First-principles data

With r2SCAN, we obtain for Ba2V3O9 in P21 (+0.5% biaxial strain in the (001) plane) a longest Ba–X distance (X = first-shell neighbor) of 3.185 angstrom and a strain along the (001) plane normal of -0.248 %. With TPSS, we obtain for AlInSc$_{2}$ in P4/mmm a DOS within ~0.4 eV of E$_{F}$ of 0.841 states/eV per atom. Calculations on VAlO$_{4}$ in P2/c with HSE06 yield a wavenumber of the lowest-lying optical phonon at the Brillouin zone centre (negative if imaginary) of 114.0 cm-1. Calculations on RuWTa in Amm2 with r2SCAN yield a resistivity ρ at 300 K of 46.7 uOhm cm. With PET-OMat-S (machine-learned potential), we obtain for ScNbMoGa in P4mm (-0.5% biaxial strain in the (110) plane) (remark: without LO-TO splitting) a highest optical phonon frequency at Γ of 255 cm-1. With HSE12+SOC, we obtain for In$_{3}$Nb$_{2}$HfTi$_{6}$ in Cmmm (biaxially strained by +2.4% in the (001) plane) a computed band gap of 0.00 eV. With r²SCAN+D3(BJ), we obtain for hexagonal Sb2Te in P-3m1 (+1% biaxial strain in the (0001) plane) a DOS within ~0.2 eV of E$_{F}$ of 0.065 states/eV per atom, an energy relative to the unstrained structure of 1.467 meV atom⁻¹ and an avg. in-plane stress (+ = tension) of 0.761 GPa. Calculations on zinc-blende ZnS in F-43m (-0.5% biaxial strain in the (111) plane) with ωB97X yield a computed band gap of 8.06 eV. When unstrained ZnS (β, zincblende, F-43m) is measured, the band gap is 3.84 eV. With BEEF-vdW, we obtain for Ag4Cd2InGa in Cmmm a computed band gap of 0.00 eV. Calculations on WMg$_{3}$P$_{3}$ in Cmcm with PET-MAD-S 1.6 (machine-learned potential) yield a volume of 18.9 Å3/atom. Calculations on chalcopyrite ZnSiN$_{2}$ (biaxially strained by -2% in the (110) plane) with PET-OMat-S (machine-learned potential) (remark: without LO-TO splitting) yield a highest optical phonon frequency at Γ of 895 cm-1. With r2SCAN, we obtain for Hg$_{2}$Cd$_{2}$Mg$_{2}$TeS$_{5}$ in C2 (+1.5% [010] uniaxial strain) an energy relative to the unstrained structure of 0.439 meV atom⁻¹ and a uniaxial stress (+ tensile, − compressive) of 0.369 GPa.